[r²SCAN+rVV10] adsorbate-free monoclinic HfO2(-111), band of the C-H stretch of CH3 bonded to Si (one mode per cell) at the reacting site after the step SiMe2(NMe2)2 → SiMe2(NMe2)* + NMe2*, computational cell 1.3 nm² in area (remark: not checked against measurements; the product may have lower forms): IR intensity per cell from the dynamic dipole normal to the surface = 0.5 km/mol
[PBEsol] amorphous SiO2 slab bearing 4.1 OH per square nanometer of surface, band of the Si-O stretch of OH bonded to Hf and Si (one mode per cell) at the reacting site after the step O-H* + (O)2Hf(NEtMe)2* → (O)3Hf(NEtMe)* + HNEtMe (earlier: Hf(NEtMe)4 binds at O-H and loses NEtMe as HNEtMe, then the grafted group loses NEtMe as HNEtMe to another O-H), computational cell 1.5 nm² in area (remark: not checked against measurements; one small patch, and a learned potential made the glass; the product may have lower forms): IR intensity per cell from the dynamic dipole normal to the surface = 11 km/mol
[rev-vdW-DF2] β-Si3N4(0001) with 6.0 OH/nm² and 6.0 NH/nm², band of the bend of NH bonded to two Si (mixed with the torsion of OH bonded to Si; the lower in wavenumber of 2 such; 2 modes per cell) at the reacting site before the step O-H* + HfCl4 → O-HfCl3* + HCl, computational cell 1.5 nm² in area (remark: not checked against measurements): IR intensity per cell from the dynamic dipole normal to the surface = 6.6 km/mol
[r²SCAN+rVV10] adsorbate-free Ru(0001), band of the torsion of CH3 bonded to three Ru (mixed with the rock of CH3 bonded to three Ru; one mode per cell) at the reacting site after the step SiMe3* → SiMe2* + Me* (earlier: SiMe3(NMe2) dissociates at its bond to NMe2), computational cell 1.0 nm² in area (remark: not checked against measurements; the product may have lower forms): IR intensity per cell from the dynamic dipole normal to the surface = 0.0 km/mol
[rev-vdW-DF2] hydroxylated (111) facet of bixbyite-structured Y2O3 with 3.1 bridged OH groups/nm², band of the Si-O stretch of O bonded to Si and two Y (one mode per cell) at the reacting site after the step O-H* + SiMe3(NMe2) → O-SiMe3* + HNMe2, computational cell 1.9 nm² in area (remark: not checked against measurements; the product may have lower forms): IR intensity per cell from the dynamic dipole normal to the surface = 160 km/mol
[r²SCAN+rVV10] bare Mo(110), band of the bend of CH bonded to two C and two Mo (mixed with the C-C stretch of CH bonded to two C and two Mo; C-C stretch of CH bonded to two C and Mo; the 5th highest in wavenumber of 7 such; one mode per cell) at the reacting site before the step C5H5* + H* → CpH (earlier: CpH dissociates at a bond to H), 1.1 nm² cell (remark: not checked against measurements): IR intensity per cell from the dynamic dipole normal to the surface = 3.8 km/mol
[r²SCAN+rVV10] amorphous InGaZnO4 slab bearing 6.9 OH per square nanometer of surface, band of the bend of OH bonded to Ga and In (one mode per cell) at the reacting site after the step O-H* + Si2Cl6 → O-Si(SiCl3)Cl2* + HCl (SiCl3 = trichlorosilyl), computational cell 1.2 nm² in area (remark: not checked against measurements; one small patch, and a learned potential made the glass; the product may have lower forms): IR intensity per cell from the dynamic dipole normal to the surface = 1.1 km/mol
[r²SCAN+rVV10] bare Al(111), band of the rock of CH3 bonded to Si (the lower in wavenumber of 2 such; 3 modes per cell) at the reacting site after the step SiMe3* → SiMe2* + Me* (earlier: SiMe3(NMe2) dissociates at its bond to NMe2), 1.1 nm² cell (remark: not checked against measurements; the product may have lower forms): IR intensity per cell from the dynamic dipole normal to the surface = 4.8 km/mol
[rev-vdW-DF2] adsorbate-free Ir(111), band of the antisymmetric Ir-N stretch of NH2 bonded to two Ir (2 modes per cell) at the reacting site after the step N2H4 → NH2* + NH2* (N2H4 dissociates at its N-N bond), computational cell 1.0 nm² in area (remark: not checked against measurements; the product may have lower forms): IR intensity per cell from the dynamic dipole normal to the surface = 0.0 km/mol
[PBEsol] Si(100)-2×1 saturated with one NH2 and one H per dimer (NH2 groups aligned on one side of the row), band of the rock of CH3 bonded to Si (the 3rd highest in wavenumber of 3 such; one mode per cell) at the reacting site after the step N-H* + SiMe3(NMe2) → N-SiMe3* + HNMe2, computational cell 1.2 nm² in area (remark: not checked against measurements; the product may have lower forms): IR intensity per cell from the dynamic dipole normal to the surface = 0.0 km/mol
[r²SCAN+rVV10] one-third dissociated H2S monolayer on zinc-blende ZnS(110) (one molecule per surface Zn, fragments SH and H), band of the S-H stretch of weakly hydrogen-bonded SH bonded to three Zn (one mode per cell) at the reacting site before the step S-H* + HfCl4 → S-HfCl3* + HCl, computational cell 1.2 nm² in area (remark: not checked against measurements): IR intensity per cell from the dynamic dipole normal to the surface = 4.1 km/mol
[PBEsol] bare GaN(10-10), band of the umbrella of CH3 bonded to N (mixed with the antisymmetric deformation of CH3 bonded to N; antisymmetric deformation of CH3 bonded to Si; the higher in wavenumber of 2 such; one mode per cell) at the reacting site after the step SiMe3(NMe2) → SiMe3* + NMe2*, 1.0 nm² cell (remark: not checked against measurements; the product may have lower forms; rough, from few k-points): integrated IR absorption intensity per cell, summed over both in-plane polarisations = 14 km/mol